DFT results

HSE06 predicts that a sheet of VTe2 (+1% biaxial strain in its plane) (remark: doubtful) has a max. atomic spin moment ms of 1.764 μB.
PBE+U predicts that monoclinic Ca2IrNiO6 [P21/c] has a max. atomic spin moment ms of 1.760 μB.